CsCuAs (space group C2/m) (-1.5% (100) biaxial strain) was studied in vdW-DF3-opt2, where its density of states within about 0.2 eV of the Fermi level equals 0.671 states/eV per atom.
Co<sub>2</sub>VGeSi<sub>2</sub> (space group P4/mmm) was studied in MS0 (remark: doubtful), where its density of states within about 0.2 eV of the Fermi level equals 0.447 states/eV per atom, its spin polarisation near the Fermi level equals -27.12 % and its largest spin moment on one atom equals 0.653 μB.